Calculated properties

Task: estimate the HSEsol+SOC result for Ca4La3YIr4Zn4 in C2 (remark: doubtful: it includes the strain energy of another functional's geometry).
Answer: energy of mixing from CaLaIrZn and CaYIrZn in the Amm2 structure 1.305 meV/atom